Compound & Symmetry & System & Functional & Remark & Top optical phonon [cm-1] \\
\hline
Sn$_2$PbGeSe$_2$Te$_2$ & Pm & +0.8% biaxial strain in the (001) plane & rVV10 & without LO-TO splitting & 173 \\
In2GaAl3P6 & P3m1 & - & r2SCAN meta-GGA & without LO-TO splitting & 461 \\
Ba2SrRuO6 & I4/m & -1.5% biaxial strain in the (001) plane & DFT (PBEsol) & not the ground state; without LO-TO splitting & 740 \\
Ti$_4$Mo & C2/m & - & EAM (force field) & without LO-TO splitting & 294 \\
LiZn$_2$AlO$_4$ & I$\bar{4}$2m & - & PET-MAD-S 1.6 (machine-learned potential) & without LO-TO splitting & 703 \\
Sc$_4$InGaN$_6$ & P2/m & - & r2SCAN meta-GGA & without LO-TO splitting & 669 \\
TiNbV$_4$ & F$\bar{4}$3m & - & SevenNet-0 (machine-learned potential) & without LO-TO splitting & 167 \\
SnGeSi$_6$ & P$\bar{4}$2m & - & GFN1-xTB (tight binding) & without LO-TO splitting & 445 \\
CdHgSe$_2$ & R3m & - & vdW-DF2 & without LO-TO splitting & 163 \\
MgCdSi$_2$P$_4$ & I$\bar{4}$ & +1.2% biaxial strain in the (001) plane & PET-MAD-S 1.6 (machine-learned potential) & without LO-TO splitting & 464 \\
Zn$_2$Ga$_3$InO$_8$ & R$\bar{3}$m & - & SevenNet-0 (machine-learned potential) & without LO-TO splitting & 624 \\
LuTaO$_4$ (lutetium tantalate) & I$\bar{4}$m2 & - & DFT (PBEsol) & without LO-TO splitting & 701 \\